Calculated properties

Al2InNAs2 [#8], (010)-oriented surface, 3.7 Å film | DFT-LDA (remark: doubtful: it includes the strain energy of another functional's geometry) | surface energy σ: 0.7 J/m2
Al3FeTi2 [#194], neutral point defect Fe(Ti), 36-atom cell, from the pure elements | MACE-MPA-0 (machine-learned potential) | ΔEf: 1.3 eV
wurtzite-stannite Cu2MgSiS4 | mBJ | calculated largest energy gap near the Fermi level: 2.440 eV | calculated E_gap (HOMO-LUMO): 2.440 eV [measured: band gap 3.2 eV (orthorhombic)]
MgCdZn4P4 [C2/m] | DFT (r2SCAN) (remark: doubtful: the gap is so narrow that the bands may be inverted) | mh* (harmonic average over directions): 0.390 mₑ